DFT results

crystal	symmetry	case	method	remark	result
In4As3Sb	Amm2, No. 38	(001) biaxial strain, ε = -4.5%	DFT (PBE)	-	energy relative to the unstrained structure 28.26 meV atom⁻¹; half-trace of the in-plane stress tensor (compression negative) -3.393 GPa
GaAlSb2	P-4m2, No. 115	(001) biaxial strain, ε = -1%	PET-OMAD-S (machine-learned potential)	-	energy relative to the unstrained structure 1.369 meV atom⁻¹; half-trace of the in-plane stress tensor (compression negative) -0.773 GPa
MnCoNi6	Pmm2, No. 25	uniaxial strain ε = +1.5% along [001]	PET-OMat-S (machine-learned potential)	-	energy relative to the unstrained structure 1.766 meV atom⁻¹; stress along the uniaxial loading direction (positive for tension) 3.393 GPa
zirconium(III) chloride	P63/mcm, No. 193	(10-10) biaxial strain, ε = -1.2%	DFT-LDA	-	energy relative to the unstrained structure 1.376 meV atom⁻¹; half-trace of the in-plane stress tensor (compression negative) -0.981 GPa
In2Ga3P4As	Imm2, No. 44	(010) biaxial strain, ε = +1.6%	PET-OMat-S+D3(BJ) (machine-learned potential)	-	energy relative to the unstrained structure 5.344 meV atom⁻¹; half-trace of the in-plane stress tensor (compression negative) 2.289 GPa
TiSnS4	P-3m1, No. 164	(0001) biaxial strain, ε = +2.4%	DFT-LDA	-	energy relative to the unstrained structure 11.71 meV atom⁻¹; half-trace of the in-plane stress tensor (compression negative) 3.842 GPa
3C-carborundum	-	(001) biaxial strain, ε = +3%	DFT (PBE)	-	energy relative to the unstrained structure 22.72 meV atom⁻¹; half-trace of the in-plane stress tensor (compression negative) 11.55 GPa
selenium disulphide	C2, No. 5	(010) plane strained biaxially by +2%, remaining dimensions unchanged	r²SCAN+rVV10	-	energy relative to the unstrained structure 4.848 meV atom⁻¹; half-trace of the in-plane stress tensor (compression negative) 1.477 GPa
IrCoNi2Si4	Pm, No. 6	(001) biaxial strain, ε = +1.5%	GFN1-xTB (tight binding)	doubtful: it relaxed to a cell whose proportions differ from the given one's by over 8%	energy relative to the unstrained structure 3.724 meV atom⁻¹; half-trace of the in-plane stress tensor (compression negative) 2.754 GPa
BeZn3Te4	Cm	+1% uniaxial strain along [001]	DFT (PBE)	-	energy relative to the unstrained structure 0.560 meV atom⁻¹; stress along the uniaxial loading direction (positive for tension) 0.676 GPa
L10 FeNi	P4/mmm, No. 123	(001) plane strained biaxially by +2%, remaining dimensions unchanged	PET-OMat-S (machine-learned potential)	-	energy relative to the unstrained structure 9.431 meV atom⁻¹; half-trace of the in-plane stress tensor (compression negative) 6.495 GPa
Sn3SiGe2	Imm2, No. 44	(001) biaxial strain, ε = -1%	DFT (PBEsol)	-	energy relative to the unstrained structure 1.739 meV atom⁻¹; half-trace of the in-plane stress tensor (compression negative) -0.907 GPa